Simulation summary

compound; space group; system; method; remark; result
ordered Sn₀.₅Ge₀.₅Se; -; ultrathin sheet, +1.2% biaxial strain in its plane; LAK; doubtful: the k-points may have missed a band edge, or a crossing of bands; computed smallest direct gap 1.646 eV
orthorhombic In₃PAs₂; Imm2; -; LDA; -; volume 26.6 Å³/atom
orthorhombic ordered Mg₀.₇₅Zn₀.₂₅O; Imm2; -1% uniaxial strain along [100]; PBE; -; mean electron effective mass 0.31 m_e
Ba2ZrSnO6; P4/mmm; -; LDA; -; formation energy -3.17 eV/atom